crystal	symmetry	case	method	remark	result
Li<sub>5</sub>HF<sub>4</sub>	R-3m	point defect O<sub>F</sub> (site 1 of 2), 1 in 16	r2SCAN	-	a 2.839 angstrom; cell length c 34.73 angstrom; avg. dopant–NN distance (6 neighbors) 1.917 angstrom; relative variation of the volume per atom 1.255 %
V<sub>3</sub>Pd<sub>4</sub>	P6/mmm	neutral vanadium on the palladium site (14-fold site), 28-atom cell, Pd-rich	r2SCAN	-	formation energy E<sub>f</sub> 1.0 eV
Y<sub>2</sub>Ni<sub>2</sub>Se(10-11) surface	R-3m	13.4 Å film	r2SCAN	-	near-Fermi-level density of states (DOS, window half-width ≈ 0.2 eV) 0.602 states/eV per atom; spin polarisation in the vicinity of the Fermi level -6.60 %; maximum local spin moment 0.405 μB
TaWSe4	P-6m2	-	LDA	-	near-Fermi-level density of states (DOS, window half-width ≈ 0.4 eV) 0.384 states/eV per atom
AlSiCN(11-20) surface	P3m1	9.3 Å film	r2SCAN	-	surface energy γ 2.7 J m-2
Sr<sub>2</sub>Rh<sub>4</sub>ZnGa<sub>3</sub>	C222	point defect Tl<sub>Ga</sub> (4-fold site), 1 in 9	PET-MAD-S 1.6 (machine-learned potential)	-	substitutional energy 1.0 eV
MgHgZnTe<sub>3</sub>	Cm	-	SevenNet-0 (machine-learned potential)	-	lowest zone-center optical phonon frequency (negative if imaginary) 31.92 1/cm
Ti<sub>3</sub>C<sub>2</sub>O	C2/m	point defect Mo<sub>Ti</sub> (site 1 of 2), 1 in 18	r2SCAN	-	near-Fermi-level density of states (DOS, window half-width ≈ 0.4 eV) 0.322 states/eV per atom
Sr<sub>3</sub>InO(10-10) surface	P6<sub>3</sub>/mmc	12.6 Å film	r2SCAN	-	near-Fermi-level density of states (DOS, window half-width ≈ 0.2 eV) 0.739 states/eV per atom
SiGe<sub>3</sub>O<sub>8</sub>	P-4	-	PET-OMAD-S (machine-learned potential)	-	enthalpy of mixing ΔH<sub>mix</sub> from the I-42d end members SiO<sub>2</sub> and GeO<sub>2</sub> 8.805 meV/atom
Zr<sub>10</sub>FeSb<sub>5</sub>	C2	-	PBEsol+DMFT	-	largest long-lived d-shell local moment in the paramagnetic state 0.991 μB; max. d-shell μ<sub>inst</sub> 2.041 μB
ZrSnS<sub>3</sub>Se	Cm	isolated sheet, 1 layer	rVV10	-	energy of cleavage 0.3 J m-2
Co<sub>2</sub>PdNiGe<sub>8</sub>	C2	-	PBEsol	-	volume 15 Å3/atom
Ni<sub>6</sub>SnGeSe<sub>8</sub>	Imm2	-	SOGGA11	-	near-Fermi-level density of states (DOS, window half-width ≈ 0.4 eV) 0.867 states/eV per atom
InAl<sub>2</sub>P<sub>2</sub>Sb(11-20) surface	P3m1	8.1 Å film	r2SCAN	-	⟨d<sub>NN</sub>⟩ 2.440 angstrom; separation of the film's two opposite outermost atomic planes 7.699 angstrom; minimum interatomic distance 2.318 angstrom
PtGeSb(001) surface	P2<sub>1</sub>/c	5.8 Å film	PBEsol	-	calculated E<sub>gap</sub> 0.0 eV
BaGa<sub>2</sub>O<sub>4</sub> (barium gallate)	Ama2	neutral point defect V<sub>Ba</sub>, 42-atom cell	HSE06	-	mean radial displacement of the defect's first coordination shell (positive outward) 0.276 angstrom; largest host-atom relaxation distance 1.117 angstrom
BaSr<sub>2</sub>Mn<sub>2</sub>Si<sub>4</sub>O<sub>14</sub>	C2	neutral point defect V<sub>Si</sub> (site 2 of 2), 46-atom cell	DD-PBE0	doubtful	calculated largest eigenvalue gap in the neighborhood of the Fermi level 3.026 eV; calculated energy gap between occupied and unoccupied states 3.026 eV; total magnetization of the cell 12 μB; maximum local spin moment 3.465 μB
CrMnRh<sub>4</sub>Al<sub>2</sub>	P4/mmm	point defect W<sub>Cr</sub>, 1 in 4	PBEsol	-	substitutional energy 0.2 eV
Ag<sub>2</sub>ZnSiO<sub>4</sub>	Pc	point defect Au<sub>Zn</sub>, 1 in 4	PBEsol	-	substitutional energy 4.0 eV
Zr<sub>2</sub>VCN<sub>2</sub>	P3m1	neutral point defect Vac<sub>N</sub> (next to 6 Zr), 24-atom cell	HSE06	doubtful	total magnetization of the cell 0.527 μB; maximum local spin moment 1.947 μB
YAgS<sub>2</sub>(100) surface	C2	16.6 Å film	LDA	-	E<sub>vac</sub> − E<sub>VBM</sub> 6.2 eV
Fe2CoGaC	P2/m	S substituting for C, 1 in 6	r2SCAN	-	a 3.843 angstrom; lattice constant b 3.789 angstrom; cell length c 3.882 angstrom; avg. dopant–NN distance (6 neighbors) 2.148 angstrom; relative variation of the volume per atom 4.238 %
Mo<sub>3</sub>Ni	Pm-3n	point defect Ta<sub>Mo</sub>, 1 in 24	mBEEF	doubtful: it includes the strain energy of another functional's geometry	substitutional energy -0.2 eV